Rh3Cu7 [C2/m, monoclinic]; r²SCAN; resistivity times mean free path along worst axis 14.7 ×10⁻¹⁶ Ω m²
Sc4Ga2Al5 [P2/m, monoclinic]; r²SCAN; resistivity times mean free path along worst axis 22.6 ×10⁻¹⁶ Ω m²
YRuSb [Pnma]; r²SCAN; resistivity times mean free path along worst axis 53.3 ×10⁻¹⁶ Ω m²
Ca3Pd2Ge2 [Pbcm, orthorhombic]; r²SCAN; resistivity times mean free path along worst axis 114 ×10⁻¹⁶ Ω m²
Co5Ga4Al [P4/mmm, tetragonal]; r²SCAN; resistivity times mean free path along worst axis 31.0 ×10⁻¹⁶ Ω m²
W5MnIr6 [Immm, orthorhombic]; r²SCAN; resistivity times mean free path along worst axis 22.7 ×10⁻¹⁶ Ω m²
La5Sc4Ge4 [I4/m, tetragonal]; r²SCAN; resistivity times mean free path along worst axis 72.0 ×10⁻¹⁶ Ω m²; spin polarisation of current 38 %
Sr2HfNbO6 [C2/m, monoclinic]; r²SCAN; resistivity times mean free path along worst axis 58.6 ×10⁻¹⁶ Ω m²